Relaxed structures from a DFT study of the Si vacancy on Si-terminated ThSi2-type LaSi2(101)

They can include metastable forms and reference structures, such as a clean host or a free molecule. Learned potentials proposed many of the starting structures, and made any amorphous part.

A slab (La60Si131), relaxed in r2SCAN with the first 72 atoms held:
191
Lattice="13.1292 -14.378 0 13.1292 14.378 0 0 0 25" pbc="T T F"
La 8.753 -7.786 6.5
La 13.129 -7.786 6.5
La 17.506 -7.786 6.5
La 2.188 -0.597 6.5
La 6.565 -0.597 6.5
La 10.941 -0.597 6.5
La 15.317 -0.597 6.5
La 19.694 -0.597 6.5
La 24.07 -0.597 6.5
La 8.753 6.592 6.5
La 13.129 6.592 6.5
La 17.506 6.592 6.5
Si 13.129 -12.826 7.187
Si 6.565 -5.637 7.187
Si 10.941 -5.637 7.187
Si 15.317 -5.637 7.187
Si 19.694 -5.637 7.187
Si 4.376 1.552 7.187
Si 8.753 1.552 7.187
Si 13.129 1.552 7.187
Si 17.506 1.552 7.187
Si 21.882 1.552 7.187
Si 10.941 8.741 7.187
Si 15.317 8.741 7.187
Si 13.129 -10.602 7.898
Si 6.565 -3.413 7.898
Si 10.941 -3.413 7.898
Si 15.317 -3.413 7.898
Si 19.694 -3.413 7.898
Si 4.376 3.776 7.898
Si 8.753 3.776 7.898
Si 13.129 3.776 7.898
Si 17.506 3.776 7.898
Si 21.882 3.776 7.898
Si 10.941 10.965 7.898
Si 15.317 10.965 7.898
Si 10.941 -9.565 8.229
Si 15.317 -9.565 8.229
Si 4.376 -2.376 8.229
Si 8.753 -2.376 8.229
Si 13.129 -2.376 8.229
Si 17.506 -2.376 8.229
Si 21.882 -2.376 8.229
Si 6.565 4.814 8.229
Si 10.941 4.814 8.229
Si 15.317 4.814 8.229
Si 19.694 4.814 8.229
Si 13.129 12.002 8.229
Si 10.941 -7.34 8.94
Si 15.317 -7.34 8.94
Si 4.376 -0.151 8.94
Si 8.753 -0.151 8.94
Si 13.129 -0.151 8.94
Si 17.506 -0.151 8.94
Si 21.882 -0.151 8.94
Si 6.565 7.038 8.94
Si 10.941 7.038 8.94
Si 15.317 7.038 8.94
Si 19.694 7.038 8.94
Si 13.129 14.227 8.94
La 8.753 -5.191 9.627
La 13.129 -5.191 9.627
La 17.506 -5.191 9.627
La 2.188 1.998 9.627
La 6.565 1.998 9.627
La 10.941 1.998 9.627
La 15.317 1.998 9.627
La 19.694 1.998 9.627
La 24.07 1.998 9.627
La 8.753 9.187 9.627
La 13.129 9.187 9.627
La 17.506 9.187 9.627
La 8.717 -9.077 10.628
La 6.558 -1.869 10.637
La 10.96 -1.907 10.625
La 15.32 -1.913 10.63
La 19.673 -1.904 10.623
La 24.064 -1.884 10.642
La 8.797 5.298 10.606
La 13.146 5.314 10.625
La 17.493 5.313 10.627
La 13.108 -9.094 10.663
La 17.516 -9.095 10.657
La 2.189 -1.838 10.672
Si 6.545 -6.863 11.309
Si 10.921 -6.899 11.31
Si 15.322 -6.901 11.29
Si 19.716 -6.904 11.287
Si 8.793 0.284 11.29
Si 13.15 0.278 11.303
Si 17.488 0.283 11.304
Si 21.843 0.281 11.297
Si 10.951 7.506 11.305
Si 15.318 7.541 11.313
Si 13.131 -14.062 11.354
Si 4.369 0.352 11.358
Si 19.69 -4.7 12.045
Si 8.832 2.506 12.013
Si 13.156 2.508 12.023
Si 17.483 2.512 12.031
Si 21.809 2.5 12.034
Si 13.085 -11.858 12.114
Si 10.943 -4.693 12.059
Si 15.327 -4.718 12.073
Si 6.537 -4.635 12.055
Si 10.935 9.718 12.066
Si 15.317 9.768 12.086
Si 4.435 2.551 12.168
Si 10.843 -10.862 12.348
Si 8.749 -3.662 12.344
Si 6.664 3.502 12.331
Si 11 3.539 12.33
Si 15.319 3.556 12.347
Si 13.141 -3.71 12.374
Si 17.499 -3.693 12.363
Si 21.863 -3.684 12.361
Si 4.372 -3.569 12.387
Si 19.642 3.54 12.361
Si 13.125 10.774 12.382
Si 15.313 -10.897 12.534
Si 10.817 -8.626 13.008
Si 15.228 -8.644 13.007
Si 13.167 -1.479 13.007
Si 17.474 -1.47 13.009
Si 21.799 -1.465 13.007
Si 8.815 -1.447 12.998
Si 6.697 5.728 12.957
Si 11.001 5.766 12.987
Si 15.322 5.79 13
Si 19.635 5.774 13.003
Si 4.351 -1.331 13.095
Si 13.13 13.003 13.09
La 17.544 -6.545 13.625
La 13.084 -6.552 13.729
La 8.688 -6.459 13.692
La 6.707 0.709 13.674
La 11.025 0.677 13.652
La 15.322 0.681 13.666
La 19.617 0.67 13.671
La 23.925 0.658 13.673
La 8.765 7.87 13.689
La 13.137 7.926 13.697
La 17.486 7.942 13.693
La 2.16 0.903 14.174
La 8.966 4.015 14.749
La 10.968 -3.165 14.82
La 6.575 -3.086 14.835
La 21.724 4.042 14.822
La 13.178 4.073 14.79
La 17.461 4.066 14.804
La 12.624 -10.398 14.933
La 15.316 -3.25 14.872
La 19.625 -3.215 14.865
La 10.888 11.229 14.855
La 15.321 11.355 14.886
Si 15.476 -10.644 15.049
La 5.145 4.256 15.069
Si 15.655 -8.292 15.304
Si 13.175 -1.053 15.342
Si 17.456 -1.057 15.345
Si 21.783 -1.07 15.345
Si 8.832 -1.035 15.337
Si 10.979 6.212 15.334
Si 15.318 6.238 15.337
Si 19.62 6.224 15.343
Si 10.746 -8.143 15.36
Si 4.476 -0.85 15.439
Si 13.012 13.41 15.433
Si 19.659 -6.179 16.014
Si 12.612 -13.174 16.107
Si 6.529 -5.952 16.091
Si 10.875 -5.977 16.13
Si 9.058 1.134 16.094
Si 13.219 1.147 16.075
Si 17.423 1.14 16.085
Si 21.587 1.1 16.112
Si 4.895 1.365 16.061
Si 10.928 8.395 16.101
Si 15.307 8.45 16.072
Si 15.261 -6.164 16.256
Si 17.516 -5.063 16.348
Si 13.109 -4.993 16.395
Si 8.71 -4.856 16.361
Si 7.014 2.246 16.403
Si 23.666 2.178 16.399
Si 11.129 2.297 16.352
Si 15.32 2.302 16.364
Si 19.52 2.271 16.393
Si 8.64 9.402 16.352
Si 13.122 9.521 16.352
Si 17.488 9.54 16.355

A slab (La60Si131), relaxed in r2SCAN with the first 72 atoms held:
191
Lattice="13.1292 -14.378 0 13.1292 14.378 0 0 0 25" pbc="T T F"
La 8.753 -7.786 6.5
La 13.129 -7.786 6.5
La 17.506 -7.786 6.5
La 2.188 -0.597 6.5
La 6.565 -0.597 6.5
La 10.941 -0.597 6.5
La 15.317 -0.597 6.5
La 19.694 -0.597 6.5
La 24.07 -0.597 6.5
La 8.753 6.592 6.5
La 13.129 6.592 6.5
La 17.506 6.592 6.5
Si 13.129 -12.826 7.187
Si 6.565 -5.637 7.187
Si 10.941 -5.637 7.187
Si 15.317 -5.637 7.187
Si 19.694 -5.637 7.187
Si 4.376 1.552 7.187
Si 8.753 1.552 7.187
Si 13.129 1.552 7.187
Si 17.506 1.552 7.187
Si 21.882 1.552 7.187
Si 10.941 8.741 7.187
Si 15.317 8.741 7.187
Si 13.129 -10.602 7.898
Si 6.565 -3.413 7.898
Si 10.941 -3.413 7.898
Si 15.317 -3.413 7.898
Si 19.694 -3.413 7.898
Si 4.376 3.776 7.898
Si 8.753 3.776 7.898
Si 13.129 3.776 7.898
Si 17.506 3.776 7.898
Si 21.882 3.776 7.898
Si 10.941 10.965 7.898
Si 15.317 10.965 7.898
Si 10.941 -9.565 8.229
Si 15.317 -9.565 8.229
Si 4.376 -2.376 8.229
Si 8.753 -2.376 8.229
Si 13.129 -2.376 8.229
Si 17.506 -2.376 8.229
Si 21.882 -2.376 8.229
Si 6.565 4.814 8.229
Si 10.941 4.814 8.229
Si 15.317 4.814 8.229
Si 19.694 4.814 8.229
Si 13.129 12.002 8.229
Si 10.941 -7.34 8.94
Si 15.317 -7.34 8.94
Si 4.376 -0.151 8.94
Si 8.753 -0.151 8.94
Si 13.129 -0.151 8.94
Si 17.506 -0.151 8.94
Si 21.882 -0.151 8.94
Si 6.565 7.038 8.94
Si 10.941 7.038 8.94
Si 15.317 7.038 8.94
Si 19.694 7.038 8.94
Si 13.129 14.227 8.94
La 8.753 -5.191 9.627
La 13.129 -5.191 9.627
La 17.506 -5.191 9.627
La 2.188 1.998 9.627
La 6.565 1.998 9.627
La 10.941 1.998 9.627
La 15.317 1.998 9.627
La 19.694 1.998 9.627
La 24.07 1.998 9.627
La 8.753 9.187 9.627
La 13.129 9.187 9.627
La 17.506 9.187 9.627
La 8.753 -9.076 10.633
La 13.131 -9.074 10.633
La 17.506 -9.078 10.63
La 2.187 -1.887 10.634
La 6.565 -1.891 10.631
La 10.942 -1.888 10.634
La 15.322 -1.891 10.635
La 19.694 -1.888 10.632
La 24.066 -1.891 10.636
La 8.753 5.3 10.63
La 13.128 5.304 10.633
La 17.506 5.302 10.633
Si 13.126 -14.08 11.315
Si 6.565 -6.887 11.313
Si 10.941 -6.886 11.313
Si 15.323 -6.888 11.31
Si 19.694 -6.907 11.322
Si 4.375 0.297 11.31
Si 8.755 0.297 11.309
Si 13.133 0.297 11.314
Si 17.507 0.298 11.314
Si 21.881 0.298 11.314
Si 10.935 7.491 11.31
Si 15.318 7.493 11.313
Si 4.383 2.521 12.046
Si 8.748 2.521 12.047
Si 13.135 -11.859 12.053
Si 6.565 -4.669 12.06
Si 10.944 -4.669 12.062
Si 15.337 -4.679 12.066
Si 19.694 -4.684 12.05
Si 13.123 2.519 12.053
Si 17.504 2.518 12.056
Si 21.884 2.518 12.057
Si 10.921 9.699 12.066
Si 15.315 9.71 12.062
Si 15.325 -10.847 12.35
Si 6.565 3.52 12.316
Si 10.934 3.532 12.35
Si 10.944 -10.851 12.361
Si 4.38 -3.66 12.368
Si 8.75 -3.66 12.367
Si 13.137 -3.67 12.369
Si 17.514 -3.662 12.368
Si 21.873 -3.662 12.368
Si 15.314 3.528 12.361
Si 19.693 3.526 12.366
Si 13.121 10.709 12.37
Si 10.941 -8.627 13.016
Si 15.318 -8.628 13.01
Si 4.379 -1.436 13.022
Si 8.752 -1.437 13.022
Si 13.134 -1.444 13.024
Si 17.499 -1.436 13.022
Si 21.887 -1.436 13.023
Si 19.694 5.75 13.017
Si 10.941 5.751 13.01
Si 15.319 5.751 13.016
Si 13.124 12.934 13.025
Si 6.566 5.713 13.055
La 8.753 -6.498 13.703
La 13.135 -6.502 13.705
La 17.528 -6.5 13.698
La 2.185 0.692 13.692
La 6.566 0.698 13.681
La 10.945 0.693 13.692
La 15.317 0.692 13.706
La 19.693 0.685 13.709
La 24.07 0.691 13.706
La 8.73 7.878 13.698
La 13.124 7.876 13.705
La 17.506 7.88 13.704
La 13.139 -10.305 14.827
La 6.565 -3.119 14.844
La 10.937 -3.123 14.841
La 19.693 -3.099 14.834
La 4.374 4.071 14.781
La 8.757 4.072 14.782
La 13.121 4.074 14.825
La 17.506 4.062 14.833
La 21.883 4.061 14.834
La 15.322 11.256 14.842
La 15.321 -3.136 14.857
La 10.937 11.243 14.859
Si 10.943 -8.188 15.356
Si 15.358 -8.181 15.356
Si 4.378 -0.975 15.363
Si 8.752 -0.975 15.363
Si 13.127 -0.992 15.362
Si 17.498 -0.991 15.362
Si 21.89 -0.991 15.363
Si 10.902 6.198 15.355
Si 15.317 6.191 15.355
Si 19.694 6.192 15.355
Si 13.133 13.387 15.364
Si 19.693 -6.009 15.991
Si 4.386 1.249 16.041
Si 8.748 1.249 16.042
Si 13.132 -13.162 16.083
Si 6.565 -5.984 16.089
Si 10.945 -5.988 16.091
Si 15.326 -5.986 16.092
Si 13.128 1.214 16.083
Si 17.499 1.207 16.099
Si 21.887 1.208 16.099
Si 10.932 8.394 16.091
Si 15.314 8.391 16.09
Si 8.753 -4.891 16.347
Si 13.135 -4.899 16.347
Si 17.576 -4.888 16.338
Si 2.199 2.333 16.313
Si 10.934 2.332 16.315
Si 15.311 2.309 16.348
Si 24.074 2.309 16.343
Si 6.567 2.37 16.286
Si 8.682 9.491 16.337
Si 13.123 9.48 16.346
Si 17.506 9.487 16.347
Si 19.692 2.298 16.355

A slab (La60Si131), relaxed in r2SCAN with the first 72 atoms held:
191
Lattice="13.1292 -14.378 0 13.1292 14.378 0 0 0 25" pbc="T T F"
La 8.753 -7.786 6.5
La 13.129 -7.786 6.5
La 17.506 -7.786 6.5
La 2.188 -0.597 6.5
La 6.565 -0.597 6.5
La 10.941 -0.597 6.5
La 15.317 -0.597 6.5
La 19.694 -0.597 6.5
La 24.07 -0.597 6.5
La 8.753 6.592 6.5
La 13.129 6.592 6.5
La 17.506 6.592 6.5
Si 13.129 -12.826 7.187
Si 6.565 -5.637 7.187
Si 10.941 -5.637 7.187
Si 15.317 -5.637 7.187
Si 19.694 -5.637 7.187
Si 4.376 1.552 7.187
Si 8.753 1.552 7.187
Si 13.129 1.552 7.187
Si 17.506 1.552 7.187
Si 21.882 1.552 7.187
Si 10.941 8.741 7.187
Si 15.317 8.741 7.187
Si 13.129 -10.602 7.898
Si 6.565 -3.413 7.898
Si 10.941 -3.413 7.898
Si 15.317 -3.413 7.898
Si 19.694 -3.413 7.898
Si 4.376 3.776 7.898
Si 8.753 3.776 7.898
Si 13.129 3.776 7.898
Si 17.506 3.776 7.898
Si 21.882 3.776 7.898
Si 10.941 10.965 7.898
Si 15.317 10.965 7.898
Si 10.941 -9.565 8.229
Si 15.317 -9.565 8.229
Si 4.376 -2.376 8.229
Si 8.753 -2.376 8.229
Si 13.129 -2.376 8.229
Si 17.506 -2.376 8.229
Si 21.882 -2.376 8.229
Si 6.565 4.814 8.229
Si 10.941 4.814 8.229
Si 15.317 4.814 8.229
Si 19.694 4.814 8.229
Si 13.129 12.002 8.229
Si 10.941 -7.34 8.94
Si 15.317 -7.34 8.94
Si 4.376 -0.151 8.94
Si 8.753 -0.151 8.94
Si 13.129 -0.151 8.94
Si 17.506 -0.151 8.94
Si 21.882 -0.151 8.94
Si 6.565 7.038 8.94
Si 10.941 7.038 8.94
Si 15.317 7.038 8.94
Si 19.694 7.038 8.94
Si 13.129 14.227 8.94
La 8.753 -5.191 9.627
La 13.129 -5.191 9.627
La 17.506 -5.191 9.627
La 2.188 1.998 9.627
La 6.565 1.998 9.627
La 10.941 1.998 9.627
La 15.317 1.998 9.627
La 19.694 1.998 9.627
La 24.07 1.998 9.627
La 8.753 9.187 9.627
La 13.129 9.187 9.627
La 17.506 9.187 9.627
La 8.744 -9.072 10.63
La 13.13 -9.089 10.641
La 17.513 -9.085 10.638
La 6.562 -1.883 10.64
La 10.947 -1.898 10.639
La 15.322 -1.906 10.633
La 19.68 -1.898 10.626
La 24.064 -1.888 10.635
La 8.765 5.306 10.624
La 13.136 5.311 10.627
La 17.503 5.311 10.627
La 2.18 -1.876 10.65
Si 13.14 -14.078 11.337
Si 6.561 -6.866 11.314
Si 10.942 -6.885 11.312
Si 15.319 -6.91 11.325
Si 19.696 -6.914 11.323
Si 4.345 0.317 11.316
Si 8.778 0.301 11.29
Si 13.146 0.289 11.306
Si 17.498 0.292 11.305
Si 21.858 0.294 11.298
Si 10.943 7.503 11.306
Si 15.319 7.521 11.312
Si 19.685 -4.696 12.046
Si 4.403 2.538 12.047
Si 8.787 2.531 12.018
Si 13.139 2.516 12.028
Si 17.496 2.519 12.037
Si 21.849 2.519 12.034
Si 13.127 -11.861 12.066
Si 10.937 -4.67 12.071
Si 15.33 -4.7 12.068
Si 6.558 -4.643 12.081
Si 10.926 9.711 12.064
Si 15.317 9.741 12.083
Si 6.598 3.54 12.283
Si 10.966 3.542 12.335
Si 10.915 -10.863 12.361
Si 15.335 -10.89 12.436
Si 8.743 -3.651 12.384
Si 13.136 -3.691 12.382
Si 17.504 -3.683 12.374
Si 21.861 -3.674 12.361
Si 4.381 -3.625 12.389
Si 15.318 3.539 12.354
Si 19.672 3.537 12.359
Si 13.12 10.739 12.374
Si 15.327 -8.657 13.023
Si 10.906 -8.634 13.002
Si 13.151 -1.462 13.013
Si 17.485 -1.452 13.01
Si 4.365 -1.389 13.042
Si 8.778 -1.419 13.045
Si 21.834 -1.449 13.002
Si 10.963 5.761 12.996
Si 15.326 5.773 12.996
Si 19.673 5.768 13.003
Si 6.608 5.713 13.067
Si 13.113 12.964 13.057
La 6.616 0.74 13.565
La 11.003 0.704 13.643
La 8.737 -6.49 13.697
La 13.128 -6.532 13.708
La 17.528 -6.519 13.697
La 15.323 0.686 13.684
La 19.654 0.683 13.681
La 23.979 0.673 13.656
La 8.745 7.881 13.694
La 13.128 7.901 13.696
La 17.503 7.911 13.695
La 2.152 0.759 13.877
La 13.012 -10.318 14.816
La 19.662 -3.133 14.836
La 8.851 4.042 14.759
La 4.553 4.076 14.751
La 13.165 4.094 14.791
La 17.492 4.076 14.807
La 21.817 4.068 14.813
La 10.907 11.245 14.85
La 15.311 -3.169 14.865
La 6.565 -3.084 14.92
La 10.912 -3.13 14.858
La 15.313 11.308 14.872
Si 10.892 -8.192 15.342
Si 17.481 -1.014 15.349
Si 21.839 -1.016 15.341
Si 10.93 6.207 15.343
Si 15.327 6.225 15.335
Si 19.666 6.209 15.346
Si 15.368 -8.277 15.386
Si 13.106 -1.013 15.352
Si 8.659 -0.931 15.449
Si 13.048 13.422 15.387
Si 4.443 -0.906 15.462
Si 12.797 -13.103 15.984
Si 19.687 -6.053 15.993
Si 4.587 1.35 15.964
Si 15.333 -6.051 16.077
Si 6.553 -5.962 16.059
Si 10.94 -5.993 16.084
Si 13.224 1.194 16.065
Si 17.481 1.184 16.081
Si 21.73 1.172 16.078
Si 9.026 1.281 16.059
Si 10.928 8.401 16.086
Si 15.311 8.434 16.061
Si 13.141 -4.933 16.345
Si 17.561 -4.931 16.345
Si 6.793 2.221 16.34
Si 11.126 2.348 16.319
Si 15.35 2.324 16.346
Si 23.859 2.27 16.321
Si 8.666 9.472 16.342
Si 13.114 9.509 16.332
Si 8.748 -4.898 16.353
Si 19.614 2.31 16.352
Si 17.491 9.51 16.354
Si 6.506 -0.248 16.668

A slab (La60Si131), relaxed in r2SCAN with the first 72 atoms held:
191
Lattice="13.1292 -14.378 0 13.1292 14.378 0 0 0 25" pbc="T T F"
La 8.753 -7.786 6.5
La 13.129 -7.786 6.5
La 17.506 -7.786 6.5
La 2.188 -0.597 6.5
La 6.565 -0.597 6.5
La 10.941 -0.597 6.5
La 15.317 -0.597 6.5
La 19.694 -0.597 6.5
La 24.07 -0.597 6.5
La 8.753 6.592 6.5
La 13.129 6.592 6.5
La 17.506 6.592 6.5
Si 13.129 -12.826 7.187
Si 6.565 -5.637 7.187
Si 10.941 -5.637 7.187
Si 15.317 -5.637 7.187
Si 19.694 -5.637 7.187
Si 4.376 1.552 7.187
Si 8.753 1.552 7.187
Si 13.129 1.552 7.187
Si 17.506 1.552 7.187
Si 21.882 1.552 7.187
Si 10.941 8.741 7.187
Si 15.317 8.741 7.187
Si 13.129 -10.602 7.898
Si 6.565 -3.413 7.898
Si 10.941 -3.413 7.898
Si 15.317 -3.413 7.898
Si 19.694 -3.413 7.898
Si 4.376 3.776 7.898
Si 8.753 3.776 7.898
Si 13.129 3.776 7.898
Si 17.506 3.776 7.898
Si 21.882 3.776 7.898
Si 10.941 10.965 7.898
Si 15.317 10.965 7.898
Si 10.941 -9.565 8.229
Si 15.317 -9.565 8.229
Si 4.376 -2.376 8.229
Si 8.753 -2.376 8.229
Si 13.129 -2.376 8.229
Si 17.506 -2.376 8.229
Si 21.882 -2.376 8.229
Si 6.565 4.814 8.229
Si 10.941 4.814 8.229
Si 15.317 4.814 8.229
Si 19.694 4.814 8.229
Si 13.129 12.002 8.229
Si 10.941 -7.34 8.94
Si 15.317 -7.34 8.94
Si 4.376 -0.151 8.94
Si 8.753 -0.151 8.94
Si 13.129 -0.151 8.94
Si 17.506 -0.151 8.94
Si 21.882 -0.151 8.94
Si 6.565 7.038 8.94
Si 10.941 7.038 8.94
Si 15.317 7.038 8.94
Si 19.694 7.038 8.94
Si 13.129 14.227 8.94
La 8.753 -5.191 9.627
La 13.129 -5.191 9.627
La 17.506 -5.191 9.627
La 2.188 1.998 9.627
La 6.565 1.998 9.627
La 10.941 1.998 9.627
La 15.317 1.998 9.627
La 19.694 1.998 9.627
La 24.07 1.998 9.627
La 8.753 9.187 9.627
La 13.129 9.187 9.627
La 17.506 9.187 9.627
La 8.73 -9.073 10.625
La 13.117 -9.086 10.637
La 17.519 -9.089 10.64
La 6.557 -1.874 10.639
La 10.956 -1.901 10.628
La 15.321 -1.912 10.632
La 19.676 -1.902 10.626
La 24.071 -1.879 10.642
La 8.781 5.304 10.613
La 13.139 5.316 10.626
La 17.496 5.314 10.627
La 2.187 -1.848 10.664
Si 13.143 -14.064 11.348
Si 6.552 -6.867 11.31
Si 10.932 -6.894 11.309
Si 15.318 -6.938 11.342
Si 19.7 -6.91 11.309
Si 4.358 0.326 11.345
Si 8.786 0.29 11.292
Si 13.147 0.285 11.306
Si 17.492 0.287 11.305
Si 21.85 0.29 11.298
Si 10.945 7.509 11.306
Si 15.318 7.535 11.312
Si 19.684 -4.699 12.049
Si 8.807 2.518 12.013
Si 13.146 2.515 12.03
Si 17.486 2.515 12.036
Si 21.827 2.514 12.03
Si 13.12 -11.86 12.104
Si 10.947 -4.685 12.059
Si 15.332 -4.723 12.068
Si 6.543 -4.641 12.06
Si 4.399 2.527 12.126
Si 10.937 9.722 12.066
Si 15.316 9.758 12.087
Si 10.881 -10.861 12.344
Si 15.326 -10.861 12.333
Si 6.622 3.509 12.295
Si 10.979 3.542 12.332
Si 8.751 -3.666 12.357
Si 13.145 -3.7 12.378
Si 17.5 -3.693 12.373
Si 21.865 -3.678 12.363
Si 4.369 -3.581 12.386
Si 19.656 3.538 12.357
Si 15.316 3.553 12.351
Si 13.13 10.777 12.385
Si 10.878 -8.632 13
Si 13.157 -1.469 13.014
Si 17.476 -1.462 13.012
Si 21.828 -1.453 13.005
Si 8.801 -1.446 13.003
Si 6.636 5.719 13.001
Si 10.982 5.77 12.988
Si 15.32 5.786 13.002
Si 19.655 5.771 13.002
Si 15.328 -8.678 13.099
Si 4.334 -1.344 13.088
Si 13.159 13.012 13.089
La 6.673 0.704 13.646
La 8.717 -6.481 13.693
La 13.109 -6.54 13.708
La 17.54 -6.53 13.689
La 11.001 0.684 13.659
La 15.319 0.689 13.679
La 19.636 0.677 13.677
La 23.961 0.681 13.665
La 8.753 7.878 13.693
La 13.136 7.923 13.695
La 17.493 7.931 13.694
La 2.173 0.966 14.154
La 8.884 4.064 14.737
La 12.905 -10.341 14.835
La 10.964 -3.156 14.838
La 19.655 -3.152 14.844
La 6.572 -3.091 14.84
La 4.714 4.127 14.848
La 13.158 4.083 14.795
La 17.471 4.073 14.808
La 21.78 4.062 14.807
La 15.319 -3.209 14.87
La 10.915 11.252 14.852
La 15.32 11.35 14.883
Si 10.846 -8.183 15.341
Si 8.813 -1.003 15.343
Si 13.156 -1.028 15.35
Si 17.471 -1.028 15.349
Si 21.825 -1.028 15.343
Si 10.959 6.219 15.335
Si 15.317 6.233 15.338
Si 19.642 6.218 15.341
Si 4.457 -0.877 15.427
Si 13.04 13.442 15.426
Si 15.332 -8.34 15.5
Si 19.693 -6.08 15.991
Si 4.796 1.348 16.011
Si 12.689 -13.118 16.067
Si 15.331 -6.084 16.137
Si 6.544 -5.957 16.079
Si 10.913 -6.002 16.101
Si 21.664 1.148 16.101
Si 8.952 1.198 16.05
Si 13.18 1.176 16.074
Si 17.439 1.169 16.086
Si 10.938 8.41 16.083
Si 15.311 8.443 16.07
Si 17.566 -4.976 16.349
Si 8.736 -4.881 16.345
Si 6.877 2.344 16.313
Si 11.06 2.332 16.325
Si 8.67 9.458 16.344
Si 13.129 9.521 16.347
Si 13.139 -4.981 16.364
Si 15.31 2.322 16.351
Si 19.563 2.299 16.362
Si 23.758 2.261 16.369
Si 17.492 9.53 16.35
Si 15.393 -10.425 16.491
